Crystal, Case, Theory, Remark, Result
gas-phase addition MoO2Cl2 + SiH3N(CH3)2 → MoO(N(CH3)2)(SiH3O)Cl2, -, r2SCAN-D4//ωB97X-D3(BJ), not checked against measurements, singlet TS enthalpy relative to isolated reactants (T = 298 K) 3.3 kJ mol⁻¹
the gas-phase protolysis MoCp2Cl2 + CH3OH → Mo(CH3O)Cp2Cl + HCl, -, PW6B95-D3(BJ)//ωB97X-D3(BJ), the same calculation in ωB97M-V missed its lab check on activation energies, singlet TS enthalpy relative to isolated reactants (T = 298 K) 89.3 kJ mol⁻¹
vapor-phase silylation Ni(acac)2 + SiH2Cl2 → Ni(SiHCl2)(acac) + Hacac, "Hacac: acetylacetone (enol), acac: acetylacetonate", r2SCAN-D4//ωB97X-D3(BJ), not checked against measurements; the saddle lies below the separated products; a ground state's spin is unsure, activation enthalpy at 298 K relative to the separated reactants on the triplet surface 94.1 kJ mol⁻¹
gas-phase abstraction reaction of SiH2I2 with GeH3 to give SiH2I and GeH3I, -, PBE0-D3(BJ)//ωB97X-D3(BJ), the same calculation in ωB97M-V missed its lab check on activation energies; the saddle lies below the separated products, activation enthalpy at 298 K relative to the separated reactants on the doublet surface 5.7 kJ mol⁻¹
gas-phase protolysis Ru(EtCp)(dmpd) + HI → Ru(dmpd)I + EtCpH, "EtCpH: 1-ethylcyclopentadiene, dmpd: 2,4-dimethylpentadienyl", PW6B95-D3(BJ)//ωB97X-D3(BJ), the same calculation in ωB97M-V missed its lab check on activation energies; a structure keeps a stray imaginary mode; a lower saddle may exist, singlet TS enthalpy relative to isolated reactants (T = 298 K) 147.2 kJ mol⁻¹
gas-phase oxidative addition Ru(cod)(CO)2 + H2O → RuH(cod)(OH)(CO)2, "cod: 1,5-cyclooctadiene", ωB97M-V//ωB97X-D3(BJ), this method missed its lab check on activation energies, singlet TS enthalpy relative to isolated reactants (T = 298 K) 69.9 kJ mol⁻¹
vapor-phase conversion of WH3Cl3 and SiH4 into WH4Cl2 and SiH3Cl by exchange of ligands, -, PBE0-D3(BJ)//ωB97X-D3(BJ), not checked against measurements, singlet TS enthalpy relative to isolated reactants (T = 298 K) 55.6 kJ mol⁻¹
gas-phase reaction SiH3N(CH3)2 + CH3SH → SiH3SCH3 + HN(CH3)2, -, r2SCAN-D4//ωB97X-D3(BJ), "the same calculation in ωB97M-V missed its lab check on activation energies; part of the path wasn't followed, so the barrier may be higher", singlet TS enthalpy relative to isolated reactants (T = 298 K) 48.3 kJ mol⁻¹
vapor-phase conversion of SiH3Br and AlH3 into SiH4 and AlH2Br by exchange of ligands, -, r2SCAN-D4//ωB97X-D3(BJ), not checked against measurements, singlet TS enthalpy relative to isolated reactants (T = 298 K) -12.8 kJ mol⁻¹
gas-phase reaction Ta(CH3)3Cl2 + PH3 → Ta(CH3)2(PH2)Cl2 + CH4, -, r2SCAN-D4//ωB97X-D3(BJ), the same calculation in ωB97M-V missed its lab check on activation energies, singlet TS enthalpy relative to isolated reactants (T = 298 K) 82.7 kJ mol⁻¹
gas-phase reaction SiCl3I + HI → SiCl2I2 + HCl, -, r2SCAN-D4//ωB97X-D3(BJ), the same calculation in ωB97M-V missed its lab check on activation energies, singlet TS enthalpy relative to isolated reactants (T = 298 K) 157.9 kJ mol⁻¹
gas-phase protolysis Ru(dmpd)2 + N2H4 → Ru(NH2NH)(dmpd) + Hdmpd, "Hdmpd: 2,4-dimethyl-1,3-pentadiene, dmpd: 2,4-dimethylpentadienyl", PW6B95-D3(BJ)//ωB97X-D3(BJ), the same calculation in ωB97M-V missed its lab check on activation energies; the saddle lies below the separated products, singlet TS enthalpy relative to isolated reactants (T = 298 K) 64.3 kJ mol⁻¹
the gas-phase abstraction Pt(CH3)2(cod) + NH2 → Pt(cyclo[CH2CH2CHCHCH2CHCHCH])(CH3)2 + NH3, "cod: 1,5-cyclooctadiene", PBE0-D3(BJ)//ωB97X-D3(BJ), the same calculation in ωB97M-V missed its lab check on activation energies, activation enthalpy at 298 K relative to the separated reactants on the doublet surface -0.2 kJ mol⁻¹
vapor-phase conversion of Si(OCH3)4 and Zn(C2H5)2 into Si(CH2CH3)(OCH3)3 and Zn(C2H5)(CH3O) by exchange of ligands, -, PW6B95-D3(BJ)//ωB97X-D3(BJ), not checked against measurements, singlet TS enthalpy relative to isolated reactants (T = 298 K) 61.7 kJ mol⁻¹
gas-phase reaction NiCl2 + HBr → NiBrCl + HCl, -, PBE0-D3(BJ)//ωB97X-D3(BJ), the same calculation in ωB97M-V missed its lab check on activation energies; the saddle lies below the separated products, activation enthalpy at 298 K relative to the separated reactants on the triplet surface -39.2 kJ mol⁻¹
gas-phase protolysis Rh(EtCp)(chd) + CH3OH → Rh(CH3O)(chd) + EtCpH, "EtCpH: 1-ethylcyclopentadiene, chd: 1,3-cyclohexadiene", PBE0-D3(BJ)//ωB97X-D3(BJ), the same calculation in ωB97M-V missed its lab check on activation energies; the saddle lies below the separated products, singlet TS enthalpy relative to isolated reactants (T = 298 K) 124.3 kJ mol⁻¹
gas-phase reaction BCl(OH)2 + H2O → B(OH)3 + HCl, -, r2SCAN-D4//ωB97X-D3(BJ), the same calculation in ωB97M-V missed its lab check on activation energies, singlet TS enthalpy relative to isolated reactants (T = 298 K) 35.3 kJ mol⁻¹
gas-phase reaction IrF6 + H2O2 → Ir(OOH)F5 + HF, -, ωB97M-V//ωB97X-D3(BJ), this method missed its lab check on activation energies; strong spin-orbit coupling is left out, transition-state enthalpy relative to the free reactants at 298 K for the quartet pathway -10.3 kJ mol⁻¹
gas-phase abstraction W((CH3)3CN)2(N(CH3)2)2 + H → W(CH3C(CH2)(CH3)N)((CH3)3CN)(N(CH3)2)2 + H2, -, PBE0-D3(BJ)//ωB97X-D3(BJ), the same calculation in ωB97M-V missed its lab check on activation energies, activation enthalpy at 298 K relative to the separated reactants on the doublet surface 26.8 kJ mol⁻¹
vapor-phase conversion of IrH(CO)3 into IrH(SiH3)2(CO)3 via Si2H6 oxidative addition, -, PBE0-D3(BJ)//ωB97X-D3(BJ), the same calculation in ωB97M-V missed its lab check on activation energies, singlet TS enthalpy relative to isolated reactants (T = 298 K) 7.2 kJ mol⁻¹
gas-phase reaction Hf(CH3O)(MeCp)2(CH3) + HOSiH2OSiH2OH → Hf(OSiH2OSiH2OH)(MeCp)2(CH3) + CH3OH, path: proton relay through the neighboring OH; second reactant: a molecular model of a pair of neighbouring silanols; surface modeled: silica, ωB97M-V//ωB97X-D3(BJ), not checked against measurements; the direct proton transfer may be lower, singlet TS enthalpy relative to isolated reactants (T = 298 K) -10.7 kJ mol⁻¹
gas-phase reaction TiCl4 + PH3 → Ti(PH2)Cl3 + HCl, -, PBE0-D3(BJ)//ωB97X-D3(BJ), the same calculation in ωB97M-V missed its lab check on activation energies, singlet TS enthalpy relative to isolated reactants (T = 298 K) 131.5 kJ mol⁻¹
gas-phase oxygen transfer IrCp + N2O → IrOCp + N2, -, PBE0-D3(BJ)//ωB97X-D3(BJ), the same calculation in ωB97M-V missed its lab check on activation energies; strong spin-orbit coupling is left out, activation enthalpy at 298 K relative to the separated reactants on the triplet surface -117.1 kJ mol⁻¹
gas-phase reaction Ga(CH3)3 + PH3 → Ga(CH3)2(PH2) + CH4, -, PW6B95-D3(BJ)//ωB97X-D3(BJ), the same calculation in ωB97M-V missed its lab check on activation energies, singlet TS enthalpy relative to isolated reactants (T = 298 K) 103.1 kJ mol⁻¹